Computed values

Ge2Ga2Te5 (P-3m1, No. 164) was studied in DFT (LDA), where its formation energy per atom equals -0.14 eV atom⁻¹.

Co3Fe2Ni5 (P4/mmm, No. 123) was studied in WC (remark: doubtful: it includes the strain energy of another functional's geometry), where its formation energy per atom equals 0.10 eV atom⁻¹.

FeCo2Pt (Pmm2, No. 25) was studied in DFT-PBEsol, where its formation energy per atom equals -0.03 eV atom⁻¹.

CoNi3SiV3 (Pm, No. 6) was studied in DFT (LDA) (remark: doubtful: it includes the strain energy of another functional's geometry), where its formation energy per atom equals -0.25 eV atom⁻¹.

SrGd2Si2Se8 (Cc, No. 9) was studied in PBE+U, where its formation energy per atom equals -1.53 eV atom⁻¹.

CdZnSnO4 (Pmma, No. 51) was studied in PBE+D3(BJ) (remark: doubtful: it includes the strain energy of another functional's geometry), where its formation energy per atom equals -1.45 eV atom⁻¹.

Within PBE+U, Mn8CoNiO10 (P1) is found to have a formation energy per atom of -1.78 eV atom⁻¹.

Within DFT-r2SCAN, Ni2In-type CaH2 is found to have a formation energy per atom of -0.61 eV atom⁻¹. In the lab, CaH2 (Pnma) shows a formation enthalpy of -186.2 kJ/mol (298 K).

SrCl2 (I4_1/amd, No. 141) was studied in DFT-PBE (remark: doubtful: it includes the strain energy of another functional's geometry), where its formation energy per atom equals -2.51 eV atom⁻¹. In experiments on SrCl2 (Fm-3m), the formation enthalpy is -828.4 kJ/mol, or -2.862 eV/atom (298 K).

Within SevenNet-l3i5 (machine-learned potential), Li4SnH4 (I4/m, No. 87) (remark: doubtful: it relaxed to a cell whose proportions differ from the given one's by over 8%) is found to have a formation energy per atom of -0.23 eV atom⁻¹.

Within DFT-PBEsol, Sc6CoTe2 (P-62m, No. 189) is found to have a formation energy per atom of -0.71 eV atom⁻¹.

Within DFT-PBEsol, BaTiS3 (Amm2, No. 38) is found to have a formation energy per atom of -1.69 eV atom⁻¹.